Simulation summary

With DD-RSH-CAM, we obtain for tetrabromomethane phase II (at p = 6 GPa) a calculated energy gap of 4.16 eV.
Calculations on orthorhombic MgY<sub>3</sub>Rh<sub>3</sub>Zn<sub>2</sub> (Amm2) with PET-MAD-S 1.6 (machine-learned potential) (remark: without LO-TO splitting) yield a highest phonon wavenumber at q = 0 (without LO–TO splitting) of 276 cm⁻¹.